K6Na3GaSb4 (potassium sodium gallium antimonide) (space group P6_3/mmc), Na_Ga, at the allowed chemical potentials that minimize its formation energy by r2SCAN+rVV10 with HSE06 band edges -> formation energy for E_F in the middle of the band gap 1.32 eV